Calculated properties

Calculations on MgScNO (Pbcm) with SevenNet-0 (machine-learned potential) yield a Voigt–Reuss–Hill shear modulus of 58.56 GPa, an aggregate Young's modulus Y (VRH) of 152.9 GPa, a VRH Poisson's ratio of 0.305, a longitudinal sound speed in the polycrystalline material of 7.973 km/s, an aggregate shear-wave velocity V_S of 4.220 km/s and a Debye temperature from elastic constants of 604.6 K. Calculations on InSbTe2 (C2/m) with MS2 (remark: doubtful: it includes the strain energy of another functional's geometry) yield a formation energy from the elements of -0.09 eV per atom. With GGA-PBEsol, we obtain for C12H12Cl4N2Pt (P-1) (remark: doubtful) a hole effective mass m_h* harmonically averaged over directions of 3.770 m_0. With HSE06, we obtain for Cd6Co (R-3) a computed bandgap of 0.00 eV. With HSE06+D3, we obtain for AlGa3Te3Se (Cm) (-0.5% biaxial strain parallel to (001)) a volume per atom of 29.3 A^3/atom. With LDA, we obtain for NbC (P-6m2) (remark: doubtful: it includes the strain energy of another functional's geometry) a formation energy from the elements of -0.19 eV per atom. Measurements on NbC (cubic, Fm-3m) find a formation enthalpy of -138.1 kJ/mol (298 K). Calculations on NaGaTe2 (R-3m) with GGA-PBEsol yield a DOS within ~0.2 eV of E_F of 0.309 states/eV per atom and an average Fermi velocity of 4.746 10⁵ m/s. With GGA-PBEsol, we obtain for wolframite-type GaTaO4 a wavenumber of the lowest-lying optical phonon at the Brillouin zone centre (negative if imaginary) of 113.3 1/cm, a direction-averaged optical dielectric constant of 5.076 and a polarization-averaged long-wavelength refractive index of 2.253. With r²SCAN+rVV10, we obtain for NiSe2 (P6_3/mmc) a density of 6.312 g/cm³, an avg. NN distance r_NN of 2.395 Å, a lattice constant a of 3.482 Å, a c-axis lattice parameter of 10.86 Å and a minimum nearest-neighbour distance for Ni of 2.395 Å. In the lab, NiSe2 (pyrite, Pa-3) shows a density of 6.72 g/cm³ (powder, 298 K, pycnometry). Calculations on Fe2InN (P63/mmc) with LDA yield a magnetic moment of 0.38 μ_B/atom. Calculations on Pt5Al (P4/mmm) with r²SCAN (remark: without LO-TO splitting) yield a top zone-centre optical mode of 351 1/cm. Calculations on double perovskite Cs2KInF6 with PET-OMat-S (machine-learned potential) yield a Voigt–Reuss–Hill shear modulus of 14.56 GPa, an aggregate Young's modulus Y (VRH) of 37.51 GPa, a stiffness matrix element C11 of 58.46 GPa, a stiffness matrix element C12 of 15.11 GPa, a stiffness matrix element C44 of 11.09 GPa and a VRH Poisson's ratio of 0.288. Calculations on C6H8Cl6Cu2N4 (P-1) (-2.4% biaxial strain parallel to (001)) with M11 (remark: not the ground state) yield a computed bandgap of 8.17 eV. With HSE06@PBE, we obtain for CaCdZn2O4 (P3m1) a computed minimum direct band gap of 2.268 eV. With GGA-PBEsol, we obtain for WCo5 (Cmmm) a magnetic moment of 0.62 μ_B/atom. Calculations on Rb2SCl4Br2 (I4/mmm) with HSE06 yield a bulk elastic modulus of 11 GPa.